First-principles data

We ran GGA-PBEsol on a substitutional antimony impurity at the tellurium site in MnTe4Zn3 (P-42m, tetragonal) (substitution level 1/16) (remark: doubtful: the moment doesn't fit the electron count, so bands are partly filled on this k-mesh) and found that its total magnetic moment per cell is 0.634 μ_B and its largest atomic spin magnetic moment is 4.178 μ_B. We ran HSE on a neutral tungsten-site vacancy (site 2 of 2) in O8TiVW2 (Pmm2, orthorhombic) (24-atom supercell) and found that its total magnetic moment per cell is 4 μ_B and its largest atomic spin magnetic moment is 0.784 μ_B.